DFT results

With DFT-PBEsol, we obtain for Sb incorporated on the Ge sublattice (Sb_Ge) (site 12 of 13) in SnGe13 (P1) (1 out of 26) a DOS near E_F (about ±0.4 eV) of 0.193 states/eV per atom.

With HSE12, we obtain for neutral H at an interstitial site (H_i) in Sc6ZnBi2 (P-62m) (cell size N_atoms = 27) a DOS near E_F (about ±0.4 eV) of 0.618 states/eV per atom.

Calculations on O substituting for S in CoAsS (Pmn21) (1 in 8) with DFT-r2SCAN yield a DOS near E_F (about ±0.4 eV) of 0.076 states/eV per atom.

Calculations on TaNbC2 (P4/mmm) with DFT-r2SCAN yield a DOS near E_F (about ±0.4 eV) of 0.333 states/eV per atom and a ΔE_mix vs. Fm-3m NbC and Fm-3m TaC of 2.026 meV/atom.

Calculations on Mn12Co4Al15Ge (I4mm) with r2SCAN+rVV10 yield a DOS near E_F (about ±0.4 eV) of 0.462 states/eV per atom, a degree of spin polarisation around E_F of -28.04 % and a largest on-site spin moment of 2.883 Bohr magnetons.

With r2SCAN+SOC, we obtain for La2Pt4Zn3Al (P-4m2) a DOS near E_F (about ±0.4 eV) of 0.543 states/eV per atom.

Calculations on Sn incorporated on the In sublattice (Sn_In) in La3RhAg2In3 (P31m) (1 out of 9) with DFT-HSE06 yield a DOS near E_F (about ±0.4 eV) of 0.696 states/eV per atom.

With DFT-PBEsol, we obtain for CSi4 (Imm2) a DOS near E_F (about ±0.4 eV) of 0.088 states/eV per atom.

With HISS, we obtain for Sr incorporated on the Ba sublattice (Sr_Ba) (9-fold site) in Ba5Al5P (P-6m2) (1 out of 15) a DOS near E_F (about ±0.4 eV) of 0.256 states/eV per atom.

With DFT-PBEsol, we obtain for Ir6Rh6Ti3Al (Fmm2) a DOS near E_F (about ±0.4 eV) of 0.823 states/eV per atom, a G_VRH of 147.0 GPa, a Young's modulus (Voigt–Reuss–Hill average) of 376.8 GPa, a highest Γ-point phonon frequency of the simulation cell of 291.2 cm⁻¹, a ΔE_mix vs. Pmmm Ir3Rh3Al2 and Pmmm Ir3Rh3Ti2 of -5.939 meV/atom and a Voigt-Reuss-Hill Poisson ratio ν_VRH of 0.281.

With DFT-PBEsol, we obtain for LaNi6Ge4 (P-6m2) a DOS near E_F (about ±0.4 eV) of 0.592 states/eV per atom.

With DFT-HSE06, we obtain for Li2RhGa (F-43m) a DOS near E_F (about ±0.4 eV) of 0.243 states/eV per atom.

Calculations on Nb3Ir5 (Amm2) with DFT-PBEsol yield a DOS near E_F (about ±0.4 eV) of 0.670 states/eV per atom, a G_VRH of 153.5 GPa, a Young's modulus (Voigt–Reuss–Hill average) of 394.1 GPa, a highest Γ-point phonon frequency of the simulation cell of 276.8 cm⁻¹, a Voigt-Reuss-Hill Poisson ratio ν_VRH of 0.284 and a longitudinal wave velocity of the polycrystalline aggregate of 5.465 km/s.

With DFT-HSE06, we obtain for Pt6Cu2Zn (Fmmm) a DOS near E_F (about ±0.4 eV) of 0.556 states/eV per atom.

Calculations on Cr substituting for Ge in A15 V3Ge (Pm-3n) (12.5% Cr) with DFT-PBEsol yield a DOS near E_F (about ±0.4 eV) of 1.165 states/eV per atom.

With GAM, we obtain for ScNiGa4 (P2_1/m) a DOS near E_F (about ±0.4 eV) of 0.316 states/eV per atom.

With DFT-r2SCAN, we obtain for Ge incorporated on the Sn sublattice (Ge_Sn) in MoRh6Sn (P4/mmm) (1 out of 4) a DOS near E_F (about ±0.4 eV) of 0.659 states/eV per atom.

Calculations on a neutral In vacancy (12-fold site) in Rh2In5 (C2/m) (28-atom cell) with HISS yield a DOS near E_F (about ±0.4 eV) of 0.230 states/eV per atom.

Calculations on Sb incorporated on the Ni sublattice (Sb_Ni) (site 2 of 2) in T′-La438 (1 out of 6) with SCAN+rVV10 yield a DOS near E_F (about ±0.4 eV) of 0.117 states/eV per atom, a degree of spin polarisation around E_F of -1.12 %, a total spin magnetic moment of the cell of 4.119 Bohr magnetons and a largest on-site spin moment of 1.213 Bohr magnetons.

With DFT-r2SCAN, we obtain for Li2NiO6I (R3) (remark: doubtful) a DOS near E_F (about ±0.4 eV) of 0.406 states/eV per atom and a degree of spin polarisation around E_F of -9.50 %.

With SCAN+rVV10, we obtain for neutral antisite vanadium on the Cr sublattice (14-fold site) in V2Cr3 (I4/mmm) (cell size N_atoms = 25) a DOS near E_F (about ±0.4 eV) of 0.835 states/eV per atom.

With r2SCAN+D3(BJ), we obtain for V4AuSiB2 (Amm2) a DOS near E_F (about ±0.4 eV) of 0.561 states/eV per atom.

With DFT (LDA), we obtain for Ta2W3Mo2 (C2/m) a DOS near E_F (about ±0.4 eV) of 0.549 states/eV per atom.

Calculations on a neutral Ga vacancy (site 3 of 5) in Sc3ZrGa12 (P4/mmm) (32-atom cell) with DFT-r2SCAN yield a DOS near E_F (about ±0.4 eV) of 0.341 states/eV per atom.